First-principles data

* α-cristobalite SiO2(101) with 4.9 single silanols per nm², etch step (*NH)2(*O)SiF + CH3F(g) → (*NH)(*O)SiF2 + *NH(CH3) (CH3F breaking the Si-N back bond; NH in place of two of the site's O neighbours), 1.63 nm² cell: r2SCAN+rVV10 change in zero-point energy from the adsorbed state to the transition state -0.03 eV, ΔZPE of the transition state relative to the separated reactants 0.01 eV, change in zero-point energy on adsorption, before reaction 0.04 eV, change in zero-point energy from the separated reactants to the product 0.12 eV
* adsorbate-free rutile-type SnO2(110), ligand transfer O* + SF4 → O-SF3* + F*, which hands F to a top Sn atom (originally bonded to 5 O), 1.29 nm² cell: r2SCAN+rVV10 (remark: not checked against measurements; no saddle was found; sensitive to the slab's thickness) activation energy from the initial state 0.00 eV